compound & space group & case & functional & remark & result \\
\hline
low-cristobalite SiO$_2$ (101) facet terminated by single silanols at 4.9/nm² & - & F atom (bonded to Zr; one of 4 alike) of intact adsorbed ZrF4, 0.61 nm⁻² coverage & PBEsol ΔSCF on r2SCAN+rVV10 geometries & not checked against measurements & core-level F 1s binding-energy shift (relative to F bonded to Zr in gaseous ZrF4) -1.51 eV \\
α-AlF$_3$(01$\bar{1}$2) plus one AlF$_3$ unit & - & reaction Al* + 3 F* + HCl(g) → AlF2Cl(g) + HF(g) at the added Al atom (originally bonded to 5 F), periodic surface cell, 1.92 nm² in area & HSE06-D3(BJ)//r2SCAN+rVV10 & r2SCAN+rVV10 missed its lab check on which materials etch & overall reaction energy per atom removed 3.35 eV \\
otherwise H-covered Si(001)-2×1 & - & band of the antisymmetric B-H stretch of BH2 bonded to Ge and Si (one mode per cell) at the reacting site after the step B2H6(g) → BH3* + BH3(g) (at the two atoms of one dimer (bare Si and bare Ge)), 2.4 nm² cell & rev-vdW-DF2 & the product may have lower forms & harmonic wavenumber 2569 cm-1 \\
an O vacancy with added H near the interface of amorphous Al2O3 on amorphous SiO2 & - & 0.6 Å into the amorphous Al2O3 from interface 1 & HSE06 & one site in one model; a lower structure may be missing; the passivant doesn't stay bonded at the defect; includes a wider rearrangement of the stack; an unsure charge correction; its depth differs with its charge; not checked against measurements & binding energy (positive if bound) relative to interstitial H 3.6 Å into the amorphous SiO2 (Fermi level at the VBM of amorphous Al2O3) 0.06 eV \\
Al$_2$Sr$_3$Ge$_2$ & Immm, orthorhombic & r2SCAN-optimized geometry with lattice parameters a < b < c & r²SCAN & - & ballistic conductance per area (across the (001) plane) 0.0454 ×10¹⁵ S/m²; ballistic conductance per area (across the (100) plane) 0.232 ×10¹⁵ S/m²; ballistic conductance per area (across the (010) plane) 0.176 ×10¹⁵ S/m²; ballistic conductance per area (across the (110) plane) 0.223 ×10¹⁵ S/m²; ballistic conductance per area (across the (101) plane) 0.227 ×10¹⁵ S/m²; ballistic conductance per area (across the (011) plane) 0.172 ×10¹⁵ S/m² \\
Al$_3$Os$_2$ & I4/mmm, tetragonal & Al–vacancy pair on the Os sublattice & RPBE + transition-state theory with r2SCAN vibrations & the same calculation in r2SCAN missed its lab check on diffusion in compounds; uses lower magnetic states in which it wasn't relaxed & log10 of the defect's own diffusion coefficient in cm²/s at 300 °C (in the basal plane) -22.6 \\
elementary step cyclo[C(CC)CHCHC(CH)CHCH]* + O* -> cyclo[C(C)CHCHC(CC)CHCH]* + OH* on the Ru(0001) surface & - & - & rev-vdW-DF2 & not checked against measurements & reaction energy (each species adsorbed separately) 0.53 eV \\
free-standing α-Ga$_2$O$_3$ in the corundum structure (R$\bar{3}$c, (0001) slab, thickness = 4 cation layers) & - & indices in the a, b, c = 5.0, 5.0, 13.4 Å setting, adsorbate-free & r2SCAN+rVV10 & not checked against measurements & mean bond length of O bound to 3 cations (at the surface) 1.89 Å; mean Bader charge of O bound to 3 cations (at the surface) -1.26 e \\
fcc Al(111)/CsCl-type RuAl(110) interface & - & ordered bottom → top, 13:7 lateral supercell, strained ≤1.2%, close-packed directions in parallel & r2SCAN + Landauer transport & this method missed its lab check on sharp joins of pure metals; an idealized interface; it has moments that may be an artifact & specific resistance 1.35 fΩ m²; mean electron reflection probability (incident from the lower Al) 65.6 %; mean electron reflection probability (incident from the upper RuAl) 64.6 %; Landauer conductance per area 0.4828 ×10¹⁵ S/m² \\
amorphous WO3 with 4.1 OH per nm² (a model of tungsten's native oxide) & - & reaction O-H* + MoO2(acac)2 → O-MoO(OH)(acac)2* (MoO2(acac)2 = bis(acetylacetonato)dioxomolybdenum), 1.46 nm² cell & r2SCAN+rVV10 & this method missed its lab check on barriers; a lower path may exist; one patch of a glass that a learned potential made & activation barrier (from the adsorbed state) 0.75 eV; transition-state energy (relative to the separated reactants) -0.75 eV \\
substitutional S on the Se site of freestanding single-layer Janus MoSSe (2H phase) & - & - & HSE06 & not checked against measurements & formation energy when neutral (from α-S and solid Se) -0.37 eV \\
GeBr$_2$ + Cl⁻ channel of DEA to gaseous GeClBr$_2$ & - & - & r2SCAN-D4//ωB97X-D3(BJ) & not checked against measurements & thermochemical threshold energy at 0 K -1.36 eV \\
amorphous InGaZnO$_4$ with a low mass density of 4.75 g cm⁻³ & - & Zn atom (bonded to 3 O and 1 H; to 3 O without the defect; 1.87 Å from the defect) at interstitial H (charge -1; as H on metal; nearest metals In at 1.9 Å, Zn at 1.9 Å, In at 2.3 Å, Ga at 3.1 Å and In at 3.3 Å) & r²SCAN & such values missed their lab check; a learned potential made the glass; usually not the lowest form at this charge; includes a lasting rearrangement of the glass; the sign means little, as η is near 1 & quadrupole coupling C_Q of ⁶⁷Zn -36.1 MHz; field-gradient asymmetry η 0.92 \\
amorphous Al$_2$O$_3$ surface bearing 7.2 OH groups per nm² & - & MoO2Br2 adsorbed on a full inhibitor layer of acetylacetone (enol) (bound by Hacac + OH* → C5H7O2* + H2O; 3.6 per nm²), less one molecule per cell,, 1.11 nm² of surface per supercell & transition-state theory on optB88-vdW//r2SCAN+rVV10 & not checked against measurements; one patch of a glass that a learned potential made; the slab has a lower form; with estimated vibrations & Arrhenius activation energy of molecular desorption (400 °C) 1.03 eV; log10 of the rate constant of molecular desorption in s⁻¹ (250 °C) 7.9; log10 of the rate constant of molecular desorption in s⁻¹ (400 °C) 10.2; log10 of the rate constant of molecular desorption in s⁻¹ (550 °C) 11.6 \\
gaseous Ge2 & - & name: digermanium & ωB97X-D3(BJ) & - & Hirshfeld charge on each Ge atom 0.00 e; Hirshfeld spin population on each Ge atom 1 \\
rutile-structured TiO$_2$ with 2 aluminum substituted for titanium and 1 missing oxygen atom per 16 formula units & - & lowest arrangement found, (101) film at 0% biaxial strain, space group Fmm2 & r2SCAN+rVV10 & not checked against measurements; functionals give different space groups; for one orientation of the dopants & share of O in the valence band edge 0.98; share of Ti in the conduction band edge 0.95; share of O in the conduction band edge 0.05 \\
F_O defect in a-In-Ga-Zn-O with a cation ratio of In:Ga:Zn = 2:3:1 & - & O site with d(O–Ga) = 1.83 Å and d(O–In) = 2.01, 2.33 Å in the defect-free cell & HSE06 (relaxed in HSE06) & a learned potential made the glass; not checked against measurements; one site in one model; the ion has left its site, so it's more like an interstitial near a neutral vacancy & transition level below conduction band (+1/-1) 0.05 eV \\
2H-WS$_2$ & P6$_3$/mmc, hexagonal & Cl$_{\mathrm{S}}$–Vac$_{\mathrm{S}}$ center, 2H polytype, at the measured lattice, charge -1, atom: Cl with 3 W at 2.43 to 2.44 Å and 2 S at 3.10 Å, part of the defect & PBEsol ΔSCF on r2SCAN geometries & such values missed their lab check, which had only other elements & core-level Cl 2p binding-energy shift (relative to Cl on S's site at charge +1) -1.07 eV \\
all-amorphous HfO$_2$-on-In$_3$GaZn$_2$O$_8$ stack & - & Hf atom (bonded to 7 O at 2.03 to 2.22 Å; 2.1 Å from the defect's centre; 6.1 Å into the amorphous HfO2 from the interface) at an O vacancy (charge +2; 4.4 Å into the amorphous HfO2 from the interface) in a stack & HSE06 ΔSCF & atoms' shifts narrowly missed their lab check; one small model of the interface; includes a wider rearrangement of the stack; atoms move off their sites; the defect has rebonded away from its first site; the frozen core made Hf's shifts 21% too large in test molecules & core-level Hf 4f binding-energy shift (relative to the same atom without the defect) 0.40 eV \\
zircon-type HfSiO$_4$ & - & Vac$_{\mathrm{Hf}}$–H$_{\mathrm{i}}$ center, charge 0, spin 1/2, about C1 symmetry, nucleus: Si with 4 O at 1.60 to 1.70 Å, 1.7 Å from the atom with the most spin & HSE06 & this charge is never the stable one & net spin on the atom (in its Voronoi cell) -0.005 electrons; net s spin on the atom (in its PAW sphere) -0.004 electrons; net p spin on the atom (in its PAW sphere) -0.009 electrons; net d spin on the atom (in its PAW sphere) 0.002 electrons \\
basal I2 SF, (0001) plane, in a random A3-type Ti$_{0.833}$Al$_{0.167}$ alloy & - & unsegregated & r²SCAN & this method missed its lab check; a lower, probably false magnetic state was set aside; this method probably overstates the magnetism & fault energy 144 mJ/m² \\
HfZrO4 & Pc & interstitial H next to interstitial O, polar orthorhombic phase, Hf and Zr in alternate (001) planes, charge 0, spin 1/2, about C1 symmetry, nucleus: Zr with 8 O at 2.08 to 2.25 Å, 2.23 Å from the atom with the most spin & PBEsol on HSE06 geometries & this charge is never the stable one & quadrupole coupling eQVzz/h of ⁹¹Zr 24.3 MHz; net spin on the atom (in its Voronoi cell) -0.007 electrons \\
amorphous Si$_3$N$_4$ surface with 4.3 NH$_2$ nm⁻² and 4.3 NH nm⁻² & - & reaction [C6H4N3]* + HfCl4 → Cl* + [C6H4N3]HfCl3 at a full inhibitor layer of benzotriazole (bound by benzotriazole + NH2* → C6H4N3* + NH3; 3.4 per nm²), 1.16 nm² of surface per supercell & optB88-vdW//r2SCAN+rVV10 & not checked against measurements; its edge-sharing tetrahedra may be unusually reactive; one patch of a glass that a learned potential made; the slab has a lower form & transition-state energy (relative to the separated reactants) 1.14 eV; activation barrier (from the adsorbed state) 1.89 eV; reaction energy (from the separated reactants to the adsorbed products) -0.32 eV; reaction energy (from the separated reactants to the separated products) 0.42 eV \\
gas-phase reaction Ge(iPr)4 → GeH(iPr)3 + propene & - & - & r2SCAN-D4//PBE0-D3(BJ) & not checked against measurements & activation enthalpy at 298 K (one step) 355.0 kJ/mol \\